Simulation summary

Compound	Theory	Remark	Result
single Cu adatom on Sb-substituted W(110) (Sb in 1/4 of the top layer)	r2SCAN+rVV10	not checked against measurements; a lower route may have been missed; the added element's arrangement is assumed	hopping diffusion barrier in the easiest direction 0.769 eV; barrier for exchange with a surface atom 0.912 eV
Cu/Ru(0001) (single adatom)	RPBE	the same calculation in r2SCAN+rVV10 missed its lab check on barriers	hopping diffusion barrier in the easiest direction 0.101 eV
single Mo adatom on Sn-substituted Cu(111) (Sn in 1/4 of the top layer)	RPBE	not checked against measurements; functionals disagree on its spin; the added element's arrangement is assumed	hopping diffusion barrier in the easiest direction 0.269 eV
a single Cu adatom on Ta(100)	RPBE	the same calculation in r2SCAN+rVV10 missed its lab check on barriers	hopping diffusion barrier in the easiest direction 0.534 eV
a single Cu adatom on Mo(110) with Zn in a quarter of its top layer	r2SCAN+rVV10	not checked against measurements; the added element's arrangement is assumed	hopping diffusion barrier in the easiest direction 0.400 eV; barrier for exchange with a surface atom 0.827 eV
single Ir adatom on fcc Co(111)	RPBE	the same calculation in r2SCAN+rVV10 missed its lab check on barriers	hopping diffusion barrier in the easiest direction 0.154 eV